Computed values

Within HSE06 hybrid DFT, Br substituting for Te (BrTe) (site 6 of 6) in HfMo$_3$Se$_2$Te$_6$ (P3m1, no. 156) (substitution level 1/24) is found to have a N(E) within ~0.4 eV of E$_F$ of 0.145 states/eV per atom.
Within DFT (PBEsol), Sc$_2$Ru$_3$Ni (R-3m, no. 166) is found to have a N(E) within ~0.4 eV of E$_F$ of 0.841 states/eV per atom.
Ta4Nb2Mo (Cmmm) was studied in OFR2, where its N(E) within ~0.4 eV of E$_F$ equals 0.943 states/eV per atom and its excess enthalpy over a mechanical mixture of P6/mmm Ta$_4$Nb$_3$ and P6/mmm Ta$_4$Mo$_3$ equals -6.115 meV/atom.
Pd2AuSnSb (P3m1) was studied in r²SCAN+SOC, where its N(E) within ~0.4 eV of E$_F$ equals 0.378 states/eV per atom.
A neutral Mg vacancy (next to 2 Ag, 9 Mg and 3 Rh) in Mg3RhAg (Cmcm) (30-atom cell) was studied in optB88-vdW, where its N(E) within ~0.4 eV of E$_F$ equals 0.410 states/eV per atom.
Within HSE06 hybrid DFT, Pd substituting for Sn (PdSn) in NiAs-type SnCu (12.5% Pd substitution) is found to have a N(E) within ~0.4 eV of E$_F$ of 0.298 states/eV per atom.
Within DFT-LDA, a neutral missing As atom (VAs) in Y$_8$As$_3$Te$_4$Se (R-3m, no. 166) (calculated in a cell of 32 atoms) is found to have a N(E) within ~0.4 eV of E$_F$ of 0.451 states/eV per atom.
Within TM, Ga substituting for Sn (GaSn) in Hf$_6$MnSn$_2$ (P-62m, no. 189) (substitution level 1/6) is found to have a N(E) within ~0.4 eV of E$_F$ of 0.868 states/eV per atom.
Within mBEEF, a neutral Ti-on-Mn antisite defect (TiMn) in TiMo$_2$Mn (F-43m, no. 216) (calculated in a cell of 32 atoms) is found to have a N(E) within ~0.4 eV of E$_F$ of 0.732 states/eV per atom.
La4Zr3ScBi2Sb2 (C2) was studied in DFT (PBEsol), where its N(E) within ~0.4 eV of E$_F$ equals 1.249 states/eV per atom and its highest zone-center phonon frequency of the computed cell equals 223.8 cm-1.
AlB2-type scandium diboride was studied in DFT-LDA, where its N(E) within ~0.4 eV of E$_F$ equals 0.306 states/eV per atom.
NiIn$_6$Bi$_2$ (P31m, no. 157) was studied in DFT (PBEsol), where its N(E) within ~0.4 eV of E$_F$ equals 0.469 states/eV per atom.